DFT results

Sn$_2$GeN$_4$ (I$\bar{4}$2d, tetragonal) was studied in HSE06@PBE, where its theoretical band gap equals 1.74 eV.
Within PBE+D3(BJ), an atomically thin sheet of ordered Hf$_{0.5}$Ti$_{0.5}$NCl (P2$_1$/m, monoclinic) (2L) is found to have an ionization potential of 6.33 eV.
LaYCo$_4$Au$_4$As$_4$ (Pm, monoclinic) was studied in PBE, where its density of states within about 0.4 eV of the Fermi level equals 0.758 states/eV per atom, its spin polarisation near the Fermi level equals -16.79 % and its largest spin moment on one atom equals 0.538 μB.
Ti$_2$PtAu (P4/mmm, tetragonal) was studied in PBEsol, where its lattice constant a equals 2.816 Å and its lattice constant c equals 7.852 Å.
Within r2SCAN+D3(BJ), NbWS$_3$Se (Cm, monoclinic) is found to have a theoretical band gap of 0.00 eV.
A (110) slab of Heusler LiIrGa$_2$ (film 4.3 angstroms in thickness) was studied in PBEsol, where its density of states within about 0.2 eV of the Fermi level equals 0.399 states/eV per atom.
Within MACE-MPA-0+D3(BJ) (machine-learned potential), an atomically thin sheet of Sb$_2$Se$_2$Te (R3m, rhombohedral) (1 layer thick) is found to have a cleavage energy of 0.44 J/m2.
Within PBE, a neutral Nb-on-Te antisite (next to 3 W) in NbWTe4 (P-6m2) (24-atom cell, from the pure elements) (remark: doubtful: it includes the strain energy of another functional's geometry) is found to have a formation energy of 2.48 eV.
HfGeO$_4$ (Cmmm, orthorhombic) was studied in PBE+U, where its mean electronic relative permittivity equals 4.772 and its long-wavelength refractive index (mean over directions) equals 2.185.
Within PBEsol, Mg incorporated on the In sublattice (MgIn) in In$_2$GeSiO$_7$ (Cm, monoclinic) (doped with 16.7% magnesium) is found to have a lattice constant a of 6.493 Å, a lattice constant b of 8.815 Å, a lattice constant c of 4.868 Å, a mean distance from the doped site to its 6 nearest neighbours of 2.109 Å and a change in volume per atom of -0.810 %.
Within MACE-MPA-0 (machine-learned potential), YInAl2O6 (R3) is found to have a shear modulus (Hill average) of 78.01 GPa, a Young's modulus (Hill average) of 203.8 GPa, a highest zone-centre vibration of the computed cell of 671.5 cm⁻¹, a Poisson's ratio (Hill average) of 0.306, a longitudinal speed of sound in a polycrystal of 7.319 km/s and a transverse speed of sound in a polycrystal of 3.870 km/s.
Within PET-OMat-S (machine-learned potential), Al2AsP (P-4m2) is found to have a volume of 22.2 Å³/atom.